DFT results

antiferrodistortive strontium titanium trioxide, titanium-site magnesium neighboring interstitial hydrogen, Cs-symmetric defect, net charge -1 | HSE06 at r²SCAN's lattice (remark: the perfect host has unstable modes in r2SCAN) | length of the defect's H-O bond 0.969 angstrom | H···O distance from the defect H atom to the nearest acceptor it points toward 1.856 angstrom | average distance between the defect Mg atom and 4 neighboring O atoms 2.011 angstrom
hafnium(IV) silicate (I4$_1$/amd, #141), silicon-on-hafnium antisite defect neighboring an oxygen vacancy, charge -1, spin 1/2, about C1 symmetry, nucleus: O with 2 Si at 1.66 to 1.74 Å and 1 Hf at 2.30 Å, 1.74 Å from the atom with the most spin | HSE | smallest-magnitude principal value of the ¹⁷O hyperfine tensor -49.6 MHz | principal component of A(¹⁷O) with the second-largest magnitude -50.1 MHz | largest-magnitude principal value of the ¹⁷O hyperfine tensor -71.1 MHz | core contribution to the ¹⁷O Fermi contact term 4.63 MHz
diamond-cubic Ge (Fd-3m), C on Ge's site next to P on Ge's site, net spin 0 μB at charge +1 and 1 μB at charge 0 | HSE (remark: a lower electronic state was found; the pair isn't bound at some charges; the carrier changes its orbital on the way; one vibration describes it poorly; from an extrapolated curve; such barriers missed their lab check, and real ones can be far lower) | classical electron-capture energy barrier from the crossing of the configuration-coordinate curves, initial charge +1 0.07 eV | ΔE$_b$ for e⁻ capture (Marcus), initial charge state +1 0.05 eV | Marcus barrier for valence-band hole capture by the 0 charge state 0.02 eV
a-InGaZnO (In:Ga:Zn = 2:3:1), O atom (bonded to 1 In and 2 Ga; 3.58 Å from the defect) at interstitial H (charge +1; as a hydroxyl; nearest metals Ga at 2.4 Å, Ga at 2.7 Å, Ga at 2.7 Å, Ga at 3.4 Å and In at 3.5 Å) | r²SCAN (remark: not checked against measurements; a learned potential made the glass; without the cell's charged background, about 0.2 eV higher per unit of positive charge; with the core hole its sign may differ) | initial-state ΔBE(O 1s) vs. the O mean in the defect-free film -0.17 eV | initial-state chemical shift of the O 1s XPS binding energy from the same atom's defect-free value 0.06 eV
amorphous InGaZnO4 of low density (5.24 g/cm³), O atom (neighbours Zn at 1.90 Å (which has 4 O), In at 2.04 Å (4 O), In at 2.15 Å (5 O); 2.36 Å from the defect) at an O vacancy with one H 4.1 Å away (charge 0; as H on metal; the missing O was bonded to 2 In and 1 Zn; the metals nearest to the vacant site are In at 1.8 Å, In at 1.9 Å, Zn at 2.2 Å, Zn at 2.5 Å and In at 3.5 Å) | LAK on r²SCAN geometries (remark: not checked against measurements; a learned potential made the glass; this form is never the stable one in HSE06) | isotropic component of the ¹⁷O hyperfine tensor -43.5 MHz | smallest-magnitude principal value of the ¹⁷O hyperfine tensor -28.4 MHz | intermediate-magnitude ¹⁷O A-tensor principal component -28.6 MHz | ¹⁷O hyperfine principal value (largest in magnitude) -73.5 MHz
OH- and H-passivated Si(100)-2×1 (one of each per dimer, OH lining one side of the row and H the other), C atom (in a molecule with no bond to the surface; bonded to 3 H and C) of intact adsorbed SiMe3(OEt), 0.85 nm⁻² coverage | HSE06 ΔSCF on r²SCAN+rVV10 geometries (remark: its lab check passed, but had no case like this; the surface is metastable, as it has a lower form) | E$_B$(C 1s) (adsorbate-free surface E$_{vac}$ = 0, calibrated to one experimental line) 290.27 eV
(Fe_MoV_Se) pair in suspended monolayer 2H-MoSe$_2$ | HSE (remark: a hybrid suits the metal reservoir poorly; not checked against measurements) | formation energy when neutral (from bcc Fe, bcc Mo and solid Se) 4.82 eV
a-InGaZnO (In:Ga:Zn = 4:1:1), Zn atom (bonded to 4 O; 2.67 Å from the defect) at interstitial H (charge -1; as a hydroxyl; nearest metals In at 2.4 Å, Ga at 2.5 Å, In at 2.5 Å, In at 2.6 Å and Zn at 2.7 Å) | r²SCAN (remark: not checked against measurements; a learned potential made the glass; it may ionize in a larger cell; metals trap two of the electrons, and in HSE06 such forms are almost never as stable as charge +1; includes a lasting rearrangement of the glass; without the cell's charged background, about 0.2 eV higher per unit of positive charge; with the core hole its sign may differ) | initial-state ΔBE(Zn 1s) vs. the Zn mean in the defect-free film 0.41 eV | initial-state chemical shift of the Zn 1s XPS binding energy from the same atom's defect-free value 0.28 eV
TiO$_2$:Sb,Li (rutile, 3 Sb_Ti + 1 Li_Ti in 16 f.u.), lowest-energy configuration found, relaxed to zero stress, space group C2, ideal rutile axes with a ≤ b, single domain at 0 K and constant strain | GGA-PBEsol (remark: the same calculation in r2SCAN+rVV10 missed its lab check; the rutile cell can't hold a distortion that may lower it; its symmetry isn't settled; undoped rutile TiO2 comes out much too soft) | large-signal ε$_r$ (E ∥ b, ±1 MV/cm) 117 | induced polarization ΔP along b at E = 1 MV/cm 10.27 μC/cm2 | dielectric energy density at an applied field of 1 MV/cm in the b direction 3.43 J/cm³
ordered ZnSe$_{0.25}$S$_{0.75}$ (P-43m, #215), interstitial manganese, ordered alloy, chemical potentials referenced to the elemental phases | r²SCAN with HSE06 band edges (remark: a lower state may be missing; not checked against measurements) | defect formation energy at mid-gap 1.29 eV | ground-state defect charge for E$_F$ − E$_V$ = E$_g$/2 2 e
zincblende zinc monosulfide (F-43m, #216), interstitial boron, in the most stable geometry along its diffusion pathway | GGA-PBEsol (remark: a rival form or path lies close; not checked against measurements) | lowest diagonal component of the elastic dipole tensor in its principal axes, for charge state -1 and a Fermi level at the valence band edge (positive if it swells the crystal) 6.4 eV | second-largest principal value of the elastic dipole tensor P$_{ij}$ at q = -1 with the Fermi level at the valence band edge (positive sign for expansion) 7.2 eV | highest elastic dipole principal value for the defect with charge -1, Fermi level at the top of the valence band (expansion positive) 9.9 eV
adsorbate-free Mo(110), C atom (in C4H11NSi; bonded to 3 H and C) of reacted SiH3(NEt2) (split into C4H11NSi (on Mo) and 2 × H (on Mo)), 0.89 nm⁻² coverage | r²SCAN+rVV10 (remark: other products may be lower) | C–H bond length 1.09 angstrom | d(C–C) 1.52 angstrom | vertical distance above the highest heavy atom of the adsorbate-free surface 4.7 angstrom
rutile GeO2 (P42/mnm), interstitial Mo, with the pure elements as reservoirs | r²SCAN with HSE06 band edges (remark: a lower state may be missing; an unsure finite-size correction; not checked against measurements) | defect formation energy at mid-gap 3.42 eV | ground-state defect charge for E$_F$ − E$_V$ = E$_g$/2 3 e
bare monoclinic HfO2(-111), surface O atom (bonded to 3 Hf, and to W of the adsorbate; 0.8 Å below the adsorbate-free surface's top heavy atom) beside the adsorbed product of the step WF6 → WF5* + F*, coverage 0.76 per nm² | r²SCAN on r²SCAN+rVV10 geometries (remark: the product may have lower forms) | Bader atomic charge q(O) in the electronic ground state -1.25 e | O Bader charge (core-hole state, incl. hole charge) -0.79 e
diamond (carbon), substitutional germanium impurity neighboring a substitutional oxygen impurity, charge 0, Cs symmetry, atom: the defect's O, with 2 C and 1 Ge as neighbours | PBEsol at r²SCAN's lattice | Einstein wavenumber ν̃_E in the stiffest direction with the remaining atoms held fixed 859 cm⁻¹
a-InGaZnO (In:Ga:Zn = 1:3:6), O atom (neighbours Ga at 1.77 Å (which has 4 O), Zn at 1.92 Å (4 O), Zn at 2.11 Å (4 O); 2.22 Å from the defect) at an O vacancy holding one H (charge +1; as H on metal; the missing O was bonded to 2 Ga and 2 Zn; nearest metals Zn at 1.8 Å, Ga at 1.9 Å, Ga at 2.4 Å, Zn at 2.4 Å and Ga at 3.5 Å) | LAK ΔSCF on r²SCAN geometries (remark: not checked against measurements; a learned potential made the glass; without the cell's charged background, about 0.2 eV higher per unit of positive charge) | XPS chemical shift ΔE$_b$ of the O 1s level relative to its mean in the defect-free film 0.13 eV